DFT results

Compound & Space group & Method & Compression modulus [GPa] \\
\hline
monoclinic V$_{6}$MoTc$_{2}$ & #12 & r2SCAN & 234 \\
monoclinic ordered CaMg$_{0.2}$Cd$_{0.8}$O$_{2}$ & #12 & r2SCAN+rVV10 & 136 \\
trigonal BaMgO$_{2}$ & #152 & r2SCAN+rVV10 & 89 \\
Ge2MoN4 & P-6m2 & r2SCAN & 92 \\
tetragonal Ca$_{3}$VO$_{4}$ & #139 & r2SCAN+U & 130 \\
rhombohedral Sc$_{2}$Hf$_{2}$GaC$_{3}$ & #166 & r2SCAN & 134 \\
tetragonal YNi$_{4}$Zn$_{2}$ & #139 & r2SCAN & 140 \\
tetragonal ordered Mg$_{0.75}$Hg$_{0.25}$BeF$_{4}$ & #81 & r2SCAN & 93 \\
tetragonal Zn$_{4}$Be$_{16}$Se$_{19}$ & #82 & r2SCAN+rVV10 & 75 \\
Ge4Se3S & R3m & r2SCAN+rVV10 & 40 \\
orthorhombic Sr$_{3}$SnH$_{2}$ & #63 & r2SCAN+rVV10 & 31 \\
BaCa4Te5 & C2/m & r2SCAN+rVV10 & 39 \\